According to r²SCAN+rVV10, a (110) superlattice of perovskite SrTiO3 and BaZrO3 (3 and 1 cation planes in turn, stress-free) (remark: not checked against measurements) has a total energy relative to the perovskite end members (0.75 SrTiO₃ + 0.25 BaZrO₃) of 133.7 meV per formula unit.